Simulation summary

Mg3S2Se in Immm, (100) surface, 7.4 Å film by r2SCAN -> E_surf 0.9 J m⁻²
GaAs in P42/mnm, Bi substituting for As, 1 in 16 by r2SCAN+SOC (remark: doubtful: it includes the strain energy of another functional's geometry) -> energy of substitution 1.3 eV
MgHf2Ni2, (100) film, about 7 Å thick (on the ordered crystal's own axes), with Ti for the outermost Hf by HISS -> magnetic moment 0.3 μ_B/atom
Mn4ScLuC4 in #22 by PBEsol (remark: doubtful: the cell and its end members may not have kept one structure) -> E_mix (ref. ScMn2C2 and LuMn2C2, both Fddd) 2.246 meV per atom
NiAs-type TiSe in P63/mmc, Ir substituting for Ti, 1 in 18 by r2SCAN (remark: doubtful: the cells may differ in a second way, such as a distortion that only some of them made, so their differences needn't come from the stated change) -> a-axis lattice constant 3.499 angstrom, c-axis lattice parameter 6.567 angstrom, mean dopant-site bond length (CN = 6) 2.574 angstrom, volume change per atom 1.469 %
Au3Pt in #123, (110) face, 4.1 Å thick layer by EAM (force field) -> E_surf 0.7 J m⁻²
ordered Cs1.5Rb0.5HgSn in #6, K incorporated on the Rb sublattice, 1 out of 4 by r2SCAN+D3(BJ)-ATM -> energy of substitution 0.0 eV
TiNi3Zn2 in P-3m1, (10-10) surface, 10.6 Å film by LDA (remark: doubtful: it includes the strain energy of another functional's geometry) -> E_surf 2.3 J m⁻²
BiLaO3 in #148, (10-11) face, 10.2 Å thick layer by HSE06 -> calculated direct gap E_g,dir 4.069 eV
KCsSiH6 in #216, In incorporated on the Si sublattice, 1 out of 8 by PBEsol -> net μ_spin per cell 1 Bohr magnetons, maximum atom-resolved spin moment 0.102 Bohr magnetons
SnMo3S6Se2 in #156, Al incorporated on the Sn sublattice, 1 out of 4 by vdW-DF2 -> density of states N(E) averaged over approximately E_F ± 0.4 eV 0.101 states/eV per atom
CuTiGe in I4/mmm, (100) surface, 10.8 Å film by r2SCAN -> average nearest-neighbor distance ⟨d_NN⟩ 2.529 angstrom, geometric slab thickness excluding atomic radii 9.356 angstrom, shortest interatomic contact 2.492 angstrom
Ni3Ir in #123, (110) face, 11.0 Å thick layer by HISS (remark: doubtful: the cells may be in different spin or electronic states, so their differences needn't come from the stated change) -> WF 4.7 eV
Al3CuTi4 in #160, (11-20) face, 4.3 Å thick layer by optB88-vdW -> WF 3.5 eV
MoHfS2Te2 in #187, Bi incorporated on the Te sublattice, Bi doping level: 12.5% by r2SCAN+rVV10 -> density of states N(E) averaged over approximately E_F ± 0.4 eV 0.442 states/eV per atom
NbScB3 in #63, neutral B vacancy defect (site 1 of 3), 50-atom supercell by r2SCAN -> mean outward displacement of first-shell atoms from the defect site 0.182 angstrom, maximum atomic displacement in the host lattice 0.210 angstrom
SnAuPd3Sr2Ge3 in #8 by PET-OMAD-S (machine-learned potential) -> G_Hill 25.55 GPa, Young's modulus (Voigt–Reuss–Hill average) 69.71 GPa, ω_max(Γ) of the simulation cell 216.4 1/cm, E_mix (ref. Sr2Pd4SnGe3 and Sr2Au4SnGe3, both P-4m2) 1.635 meV per atom, ν_VRH 0.364, speed of sound (longitudinal, polycrystalline) 3.793 km/s
Sn6Cu3Co in #156 by MACE-MPA-0 (machine-learned potential) -> bulk modulus B_0 70 GPa
ZrMnRh2 in Fm-3m by r2SCAN -> calculated band gap 0.0 eV
Al5GaSrBa4 in #187, neutral Al on the Ba site (14-fold site), 44-atom supercell by r2SCAN+SOC -> density of states N(E) averaged over approximately E_F ± 0.4 eV 0.584 states/eV per atom
rock salt gallium monotelluride in #225, In incorporated on the Ga sublattice, 1 out of 27 by SevenNet-l3i5 (machine-learned potential) -> energy of substitution -0.2 eV
Ga2Fe6B in #189 by LDA -> formation energy per atom -0.2 eV per atom
Ga6InP7 in #160, neutral Ga vacancy defect (site 5 of 6), 42-atom supercell by r2SCAN+D4 (remark: doubtful: the moment doesn't fit the electron count, so bands are partly filled on this k-mesh) -> net μ_spin per cell 2.111 Bohr magnetons, maximum atom-resolved spin moment 0.325 Bohr magnetons
Ga2Zr in #65, (010) face, 6.4 Å thick layer by AM05 (remark: doubtful: it includes the strain energy of another functional's geometry) -> E_surf 1.4 J m⁻²